First-principles data

formula	symmetry	system	theory	remark	result
monoclinic MoWPt4	C2/m, monoclinic	+0.8% isotropic strain within the (100) plane	MGGAC	-	electronic DOS in a window of about ±0.2 eV centered on the Fermi energy 0.557 states/eV per atom
tetragonal MnFe2Pt2Ni5	P4mm, tetragonal	-	vdW-DF2	-	electronic DOS in a window of about ±0.2 eV centered on the Fermi energy 1.176 states/eV per atom; spin polarisation near the Fermi level -44.50 %; largest local spin magnetic moment μ_spin 3.372 μB
orthorhombic V3GeN	Cmcm, orthorhombic	-	DFT-PBEsol	-	electronic DOS in a window of about ±0.2 eV centered on the Fermi energy 0.767 states/eV per atom
V2FeCo3	C2	+4.5% biaxial strain in the (001) plane, other dimensions held	DFT (r2SCAN)	doubtful	electronic DOS in a window of about ±0.2 eV centered on the Fermi energy 0.954 states/eV per atom; spin polarisation near the Fermi level -30.58 %; largest local spin magnetic moment μ_spin 2.681 μB
Au2NiIn	I4/mmm	-	MS1	-	electronic DOS in a window of about ±0.2 eV centered on the Fermi energy 0.475 states/eV per atom; average electron speed at the Fermi level 7.806 10⁵ m/s
rhombohedral PtAuSn6	R-3, rhombohedral	-	DFT (r2SCAN)	-	electronic DOS in a window of about ±0.2 eV centered on the Fermi energy 0.397 states/eV per atom
MgSnAs2	Cm	-	hybrid DFT (HSE06)	-	electronic DOS in a window of about ±0.2 eV centered on the Fermi energy 0.029 states/eV per atom
tetragonal TaTiMoPd	P4mm, tetragonal	-	PBEsol+SOC	-	electronic DOS in a window of about ±0.2 eV centered on the Fermi energy 0.805 states/eV per atom; average electron speed at the Fermi level 3.266 10⁵ m/s
orthorhombic ZrTa4Mo	Amm2, orthorhombic	+1.5% isotropic strain within the (010) plane	DFT-PBEsol	-	electronic DOS in a window of about ±0.2 eV centered on the Fermi energy 1.317 states/eV per atom; ΔE vs. the undeformed cell 5.469 meV atom⁻¹; average in-plane stress (tensile positive) 3.119 GPa
NbSi4C5	R3m	-	DFT-PBEsol	-	electronic DOS in a window of about ±0.2 eV centered on the Fermi energy 0.364 states/eV per atom
monoclinic MgCu3S2TeSe	Pm, monoclinic	-	DFT-PBEsol	-	electronic DOS in a window of about ±0.2 eV centered on the Fermi energy 0.705 states/eV per atom
tetragonal MgHf3N4	I4/mmm, tetragonal	-	r2SCAN+rVV10	-	electronic DOS in a window of about ±0.2 eV centered on the Fermi energy 0.192 states/eV per atom
tetragonal Pt2Cu3	I4/mmm, tetragonal	-	hybrid DFT (HSE06)	-	electronic DOS in a window of about ±0.2 eV centered on the Fermi energy 0.293 states/eV per atom; modulus of rigidity (Hill average) 48.48 GPa; VRH-averaged elastic modulus E 133.2 GPa; second-order elastic constant C11 273.4 GPa; second-order elastic constant C12 122.2 GPa; second-order elastic constant C13 170.2 GPa
orthorhombic LaLu3As4	Cmmm, orthorhombic	-	hybrid DFT (HSE06)	-	electronic DOS in a window of about ±0.2 eV centered on the Fermi energy 0.050 states/eV per atom
tetragonal Hf4NbC4	I4/m, tetragonal	-1% isotropic strain within the (001) plane	OFR2	-	electronic DOS in a window of about ±0.2 eV centered on the Fermi energy 0.456 states/eV per atom
monoclinic CoPdNi4	C2/m, monoclinic	-3% uniaxial deformation along [100]	DFT-PBEsol	-	electronic DOS in a window of about ±0.2 eV centered on the Fermi energy 1.387 states/eV per atom; spin polarisation near the Fermi level -76.74 %; largest local spin magnetic moment μ_spin 1.815 μB; ΔE vs. the undeformed cell 5.389 meV atom⁻¹; applied uniaxial stress (σ > 0 for tension) -4.697 GPa